{"formula": "rhombohedral Ca3P2O8", "sg": "R-3m", "xc": "DFT (r2SCAN)", "remark": "doubtful", "hole effective mass mh* harmonically averaged over directions [m₀]": 2.061}
{"formula": "CrMoN2", "sg": "Pmm2", "case": "neutral Cr vacancy, 32-atom cell, from the pure elements", "xc": "DFT (PBEsol)", "ΔEf [eV]": 1.07}
{"formula": "monoclinic TiSc2SiO7", "sg": "Cm", "xc": "SevenNet-0 (machine-learned potential)", "bulk elastic modulus [GPa]": 134}
{"formula": "tetragonal Sc2YN3", "sg": "I4/mmm", "case": "(110) slab, 6.9 Å thin film", "xc": "PET-OMAD-S (machine-learned potential)", "γ_surf [J m⁻²]": 1.14}
{"formula": "Cd3ZnSSe3", "sg": "Cm", "case": "(010) surface, 10.4 Å film", "xc": "WC", "remark": "doubtful: it includes the strain energy of another functional's geometry", "γ_surf [J m⁻²]": 0.31}
{"formula": "rhombohedral FeNi", "sg": "R-3m", "case": "(10-10) slab, 4.3 Å thin film", "xc": "DFT (PBEsol)", "vacuum work function [eV]": 4.72}
{"formula": "monoclinic ordered Cd0.5Hg0.5Cl2", "sg": "C2/m", "xc": "PBE+D3(BJ)", "hole effective mass mh* harmonically averaged over directions [m₀]": 1.280}
{"formula": "TaNbW2Se6S2", "sg": "Pm", "xc": "PBE+D3(BJ)", "E_form [eV per atom]": -0.78}